DFT results

Compound, Case, Functional, Remark, Binding energy to a neighbouring Ru vacancy (positive if they attract) [eV], Barrier to hop into a neighbouring Ru vacancy [eV]
Be on Ru's site in amorphous Ru50Ta50, mean over sites, DFT (r2SCAN), not checked against measurements; a learned potential made the glass; only 2 sites gave a value; sites were chosen for an easy hop of the host's atom, -0.54, 0.63